Simulation summary

r²SCAN+U gives Cr₄(P₄O₁₃)(PO₄)(P₂O₇) (P1̄, no. 2) a calculated band gap of the insulating spin channel of 4.26 eV.

DFT-r2SCAN predicts that NiAs-type chromium monotelluride (P6₃/mmc, no. 194) has a calculated band gap of the insulating spin channel of 1.06 eV.

DFT-r2SCAN gives MgCo₂In₅ (P4₂/m, no. 84) a calculated band gap of the insulating spin channel of 0.17 eV.

DFT-r2SCAN gives CaTc₂F₁₁ (I4/mcm, no. 140) a calculated band gap of the insulating spin channel of 4.30 eV.

DFT-r2SCAN predicts that Co₃RuS₈ (R3̄, no. 148) has a calculated band gap of the insulating spin channel of 1.57 eV.

r²SCAN+U gives Ba₃FeO₅ (Fmmm, no. 69) a calculated band gap of the insulating spin channel of 2.42 eV.

r²SCAN+rVV10 gives K2U2ZrS6 (C2/m) a calculated band gap of the insulating spin channel of 2.78 eV.

DFT-r2SCAN predicts that Ba2PdScO6 (Fm-3m) has a calculated band gap of the insulating spin channel of 1.95 eV.

DFT-r2SCAN predicts that Bi₁₄WO₂₄ (I4/m, no. 87) has a calculated band gap of the insulating spin channel of 1.15 eV.

DFT-r2SCAN predicts that Al₂CrS₄ (Fd3̄m, no. 227) has a calculated band gap of the insulating spin channel of 2.96 eV.

DFT-r2SCAN predicts that Co₃FeS₈ (R3̄, no. 148) has a calculated band gap of the insulating spin channel of 1.64 eV.

r²SCAN+rVV10 predicts that RbCaPu₂Cl₈ (P2/m, no. 10) has a calculated band gap of the insulating spin channel of 5.83 eV.

r²SCAN+rVV10 gives NaReBr₆ (C2/m, no. 12) a calculated band gap of the insulating spin channel of 1.51 eV.

r²SCAN+rVV10 gives FrYbMnSe₃ (Cmcm, no. 63) a calculated band gap of the insulating spin channel of 2.07 eV.

r²SCAN+rVV10 predicts that KUSe₂Cl (P2₁/m, no. 11) has a calculated band gap of the insulating spin channel of 2.71 eV.

r²SCAN+U predicts that AgCuPdF₆ (P4₂nm, no. 102) has a calculated band gap of the insulating spin channel of 1.90 eV.